DFT results

Within r²SCAN-D4/SMD//B3LYP-D4, the aqueous reaction H2O + SnH3(GeH3) → GeH3(OH) + SnH4 (undissociated molecules at 1 mol/L in pure water, no explicit solvent) (remark: checked against only a few measurements) is found to have a ΔrG(25 °C) of 19.7 kJ/mol.
The (P_Si–v_C) defect complex in 4H-CSi (4H polytype, charge -1, on the C site with 4 Si at 1.89 Å and the Si site with 4 C at 1.89 to 1.90 Å, atom: P with 3 C at 1.86 to 1.88 Å, part of the defect) was studied in r²SCAN ΔSCF (remark: such values missed their lab check, which had only other elements), where its P 2p XPS chemical shift vs. P on the Si site (q = +1) equals -2.54 eV, its P 2p BE shift due to initial-state effects, relative to the P-on-Si defect at q = +1 equals -2.28 eV and its final-state contribution to the P 2p core-level shift relative to P on the Si site in charge state +1 equals -0.26 eV.
Ge-doped wurtzite AlN with Ge on 12.5% of cation sites and charge-compensating vacancies on 4.17% of cation sites (relaxed lattice parameters and positions (zero stress), one Al40Ge6N48 SQS, no configurational averaging) was studied in PBEsol (remark: the same calculation in r2SCAN+rVV10 missed its lab check), where its ion-clamped dielectric constant perpendicular to c equals 4.72 and its optical dielectric constant along the c-axis equals 4.93.
A Ga atom (bonded to 4 O at 1.82 to 1.89 Å) (the higher in coupling of 2 such) in amorphous Ga2O3 (melt-quench model no. 3, without defects) was studied in LAK on r²SCAN geometries (remark: such values missed their lab check; a learned potential made the glass), where its ⁷¹Ga quadrupole coupling constant (C_Q) equals 24.1 MHz.
Within rev-vdW-DF2//r²SCAN+rVV10, the ligand transfer F* + Ga(NMe2)3 → NMe2* + GaF(NMe2)2, which hands NMe2 to a top Hf atom (originally bonded to 6 F) on HfF4(100) (1.52 nm² cell) (remark: not checked against measurements) is found to have an initial-state adsorption energy E_ads (negative values indicate binding) of -2.12 eV, a ΔE (separated reactants → separated products) of 0.01 eV, an energy of reaction from the isolated reactants to the adsorbed products, without desorption of -1.61 eV and a desorption energy (E_des) of the gas-phase product of 1.62 eV.
Within r2SCAN, polar orthorhombic (Pca21) Hf0.5Zr0.5O2 with Y on 12.5% of the cation sites and Nb on 12.5% of the cation sites (stress-free, one quasi-random Hf12Zr12Y4Nb4O64 cell, uniform polarization reversal with the polar and spacer layers swapping roles) (remark: not checked against measurements; another path to the same state is lower) is found to have an energy barrier for polarization reversal of 45.1 meV per formula unit.
The band of the umbrella of CH3 bonded to N (2 modes per cell) at the reacting site after the step O-H* + SiMe3(NMe2) → O-SiMe2(NMe2)* + CH4 on amorphous SiO2 with 4.1 OH per nm² (1.5 nm² cell) was studied in PBEsol (remark: not checked against measurements; one small patch, and a learned potential made the glass; the product may have lower forms; rough, from few k-points), where its IR band intensity per simulation cell (sum over both field directions parallel to the surface) equals 13 km/mol.
An In atom (with a share of the trapped electrons; neighbours O at 2.11, 2.13 and 2.18 Å; nearest metal In at 2.87 Å; 6.32 Å from the defect) at interstitial H (charge -1; as a hydroxyl; nearest metals Ga at 2.6 Å, In at 2.6 Å, Ga at 2.6 Å, In at 2.7 Å and Ga at 3.1 Å) in a-InGaZnO (In:Ga:Zn = 2:2:1) was studied in r2SCAN (remark: such values missed their lab check, which had only other elements; a learned potential made the glass; it may ionize in a larger cell; metals trap two of the electrons, and in HSE06 such forms are almost never as stable as charge +1), where its QCC C_Q for In-115 equals -284 MHz and its quadrupolar asymmetry parameter ηQ equals 0.12.
Within rev-vdW-DF2, CF3 on Ru(0001) with every fcc hollow filled by H (coverage 0.99 per nm², reacted: CHF3 (with H from the surface, unbound)) (remark: not checked against measurements; other products may be lower) is found to have a reactive chemisorption energy, gas-phase reference (negative = exothermic) of -2.04 eV.
Within RPBE-D3//r²SCAN+rVV10, CH3F adsorbed on hydroxylated monoclinic HfO2(-111), with 2.3 terminal OH and 2.3 bridging OH per nm² (coverage 0.76 per nm², intact) (remark: not checked against measurements) is found to have an E_ads (negative for stable adsorption) of -0.53 eV.
Within PBE0-D3(BJ)//ωB97X-D3(BJ), the gas-phase dissociative ionization e⁻ + Si(OEt)3 → Si(OEt)2 + OEt⁺ (rearranged) + 2 e⁻ (remark: not checked against measurements) is found to have a thermodynamic threshold energy at 0 K of 9.16 eV.
Within r²SCAN ΔSCF on r²SCAN+rVV10 geometries, a Cl atom (in ClH2Si; bonded to Si) of reacted SiH2Cl2 (split into ClH2Si (on Si) and Cl (on Si)) on bare Si(100) slab with p(2×2) dimer buckling (0.85 nm⁻² coverage) (remark: not checked against measurements; other products may be lower) is found to have a Cl 2p3/2 core-electron binding energy shift (ΔCEBE) relative to Cl bound to Si in an isolated SiH2Cl2 molecule of -1.81 eV, a ΔBE_initial(Cl 2p3/2) vs. Cl bonded to Si in SiH2Cl2(g) of 0.12 eV and a final-state contribution to the Cl 2p3/2 core-level shift relative to Cl bonded to Si in gas-phase SiH2Cl2 of -1.93 eV.
Within harmonic transition-state theory on r²SCAN+rVV10//rev-vdW-DF2, the dissociation of adsorbed CH2CNHCH2 into adsorbed CH2CNHCH and H on Rh(111) (remark: the same calculation in rev-vdW-DF2 missed its lab check on barriers; the slab's lower magnetic state isn't used) is found to have a log10 of the rate constant of the forward reaction in s⁻¹ at 200 °C of 6.7, a log10 of the rate constant of the forward reaction in s⁻¹ at 300 °C of 7.9, a log10 of the rate constant of the forward reaction in s⁻¹ at 400 °C of 8.7 and a lg(k_rev/s⁻¹) at 300 °C, site-normalised, unit coverages of 6.9.
Within LDA, a 5-layer stack of MoS2 in AbA CaC BcB CbC BcB stacking (sites lettered from the bottom, anions in capitals) (remark: not checked against measurements) is found to have a valence band maximum with respect to the top-surface vacuum level of -5.370 eV and a vacuum-aligned CBM (top-side vacuum reference) of -4.608 eV.
Within r2SCAN, an O atom (bonded to 2 In and 1 Zn; 2.90 Å from the defect) at an O vacancy holding one H (charge -1; as H on metal; the missing O was bonded to 2 In and 2 Zn; nearest metals In at 1.7 Å, Zn at 1.8 Å, In at 2.1 Å, Zn at 2.3 Å and Ga at 3.4 Å) in low-density a-InGaZnO4 (ρ = 5.24 g/cm³) (remark: such values missed their lab check; a learned potential made the glass; it may ionize in a larger cell; metals trap two of the electrons, and in HSE06 such forms are almost never as stable as charge +1) is found to have a ¹⁷O quadrupole coupling constant (C_Q) of 5.84 MHz and a quadrupolar asymmetry parameter ηQ of 0.04.
Within rev-vdW-DF2//r²SCAN+rVV10, the reaction ScCl2* + F* + SiCl4(g) → ScCl3* + SiFCl3(g) at a top Sc atom (originally bonded to 6 F) on ScF3(100) surface at a six-coordinate site (1.62 nm² supercell) (remark: not checked against measurements; a state may be metastable) is found to have a reaction energy of the ligand's uptake of 0.16 eV.
The (N_O–Ta_Zr) defect complex in monoclinic O2Zr (P21/c) (charge 0, at a 4-fold site of O, C1 symmetry, atom: the defect's N, with 1 Ta, 3 Zr and 3 O as neighbours) was studied in HSE06 at r²SCAN's lattice, where its Einstein wavenumber ν̃_E in the stiffest direction with the remaining atoms held fixed equals 695 cm^-1.
the gas-phase oxidative addition MoHCp(CO)2 + SiH4 → MoH2(SiH3)Cp(CO)2 was studied in r²SCAN-D4//ωB97X-D3(BJ) (remark: the same calculation in ωB97M-V missed its lab check on transition metals' reaction enthalpies; the bond is only partly broken in the product), where its reaction enthalpy ΔHr (298 K) equals -147.9 kJ/mol.
Within LAK + defect scattering theory, off-center Cl on Al's site in Al3Pd2 (P-3m1) (Al site with multiplicity 1 and Wyckoff letter a) (remark: not checked against measurements) is found to have a direction-averaged residual resistivity per atomic percent in the dilute limit of 25.2 μΩ cm per at.%.
Within rev-vdW-DF2, IrF6 adsorbed on Ir(111) precovered with 5.8 F per nm² (1.03 nm² cell) is found to have a shortest F–Ir bond length between adsorbate and surface of 2.11 Å and a maximum Ir-F bond length within the adsorbate of 2.01 Å.
Within LDA, wurtzite Al0.83Sc0.17N with Y on 2.08% of the cation sites (stress-free, one quasi-random Al39Sc8YN48 cell, single domain) (remark: not checked against measurements) is found to have a piezoelectric tensor component e33 of 2.14 C/m², a piezoelectric tensor component e31 of -0.74 C/m², a piezoelectric tensor component e15 of -0.35 C/m² and an effective thin-film piezoelectric coefficient e31,f of -1.81 C/m².
Within rev-vdW-DF2//r²SCAN+rVV10, MoCl5 adsorbed on a full inhibitor layer of imidazole (bound by imidazole → C3H3N2* + ½ H2; 5.9 per nm²), less one molecule per cell, on bare Mo(110) (1.54 nm² cell) (remark: not checked against measurements; the adsorbed precursor is ionized, so this holds only at about one per cell) is found to have a molecular E_ads, negative for exothermic adsorption of -3.49 eV.
an isolated system of one neutral potassium atom and one neutral rhodium atom (stationary K atom bombarded by Rh at the stated lab energy, classical treatment, repulsive wall only, lowest state found) was studied in scalar-relativistic r²SCAN (remark: not checked against measurements), where its cross-section for nuclear stopping at an energy of 363 eV equals 551 eV Å², its cross-section for nuclear stopping at an energy of 1090 eV equals 1040 eV Å², its cross-section for nuclear stopping at an energy of 3632 eV equals 1900 eV Å² and its cross-section for nuclear stopping at an energy of 10896 eV equals 2810 eV Å².
Within PBEsol on r²SCAN geometries, the antiphase boundary on (110) in SZn (F-43m) (laterally shifted from the ideal geometry, n = 2×10²⁰ cm⁻³) (remark: not checked against measurements) is found to have a fault energy per unit area of 2267 mJ/m².